SrPtF6 [Fm-3m], +1.5% biaxial strain in the (001) plane | LDA (remark: doubtful) | harmonic mean of the directional hole effective masses: 6.121 mₑ
trigonal Cr<sub>3</sub>NbCN<sub>3</sub> [P3m1] | LDA | D(E) averaged from about 0.2 eV below to about 0.2 eV above E<sub>F</sub>: 0.455 states/eV per atom
Co2Al2Pb [P-3m1] | PET-OMat-S (machine-learned potential) | frequency of the lowest Γ-point optical mode (negative values denote imaginary frequencies): 106.7 cm^-1
rhombohedral SrBaSbBr [R3m] | GGA-PBEsol (remark: without LO-TO splitting) | ω<sub>max</sub>(Γ): 126 cm^-1